DFT results

transition-state theory on rev-vdW-DF2//r²SCAN+rVV10 predicts that diethylzinc adsorbed on a full inhibitor layer of (dimethylamino)trimethylsilane (bound by SiMe3(NMe2) + H* → SiC3H9* + C2H7N; 2.5 per nm²) on amorphous HfO2 with 6.7 OH per nm² (1.19 nm² cell, gas at 10 Pa) (remark: not checked against measurements; one patch of a glass that a learned potential made; with estimated vibrations) has a common logarithm of the fraction of sites occupied by the intact molecule at equilibrium at 250 °C, disregarding reactions of -9.3.
transition-state theory on rev-vdW-DF2//r²SCAN+rVV10 predicts that (cyclopentadienyl)tris(dimethylamido)hafnium adsorbed on (111) face of TiN with a complete fluorine adlayer in the bulk-continuation nitrogen sites (0.93 nm² cell, gas at 10 Pa) (remark: not checked against measurements) has a common logarithm of the fraction of sites occupied by the intact molecule at equilibrium at 250 °C, disregarding reactions of -10.2.